Computed values

- TiSi2 (Strukturbericht C54), (113) twin boundary, Cl on Si site, substituting on the most open Si site, one solute atom per 0.72 nm², with a the shortest axis and c the longest: DFT-r2SCAN (remark: not checked against measurements) segregation energy relative to a substitutional site in bulk TiSi2 (negative = favorable segregation) -0.94 eV